Simulation summary

HSE06 hybrid DFT gives an O vacancy with 2 N in place of 2 O beside it near the interface of amorphous Al2O3 on amorphous InGaZnO4 (2.0 Å into the amorphous Al2O3 from interface 1) (remark: one site in one model; the glass itself may hold the carrier; includes a wider rearrangement of the stack; this method missed its lab check) a transition level above valence band of amorphous InGaZnO4 (+4/+3) of 0.32 eV and a transition level above valence band of amorphous InGaZnO4 (+3/+1) of 1.69 eV.
HSE06 hybrid DFT predicts that near-interfacial H_i defect in an a-SiO$_2$/a-InGaZnO$_4$ stack (6.0 Å deep in the amorphous InGaZnO$_4$ measured from interface #2, number of bonds: 1 to O for charge +1 e, 1 to In and 1 to Zn for charge -1 e) (remark: one site in one model; one charge is only metastable; not converged with the cell's size; this method missed its lab check) has a transition level above valence band of amorphous InGaZnO4 (+1/-1) of 3.68 eV, a transition level below conduction band of amorphous InGaZnO4 (+1/-1) of -1.05 eV, a transition level above valence band of amorphous SiO2 (+1/-1) of 4.86 eV and a transition level below conduction band of amorphous SiO2 (+1/-1) of 2.62 eV.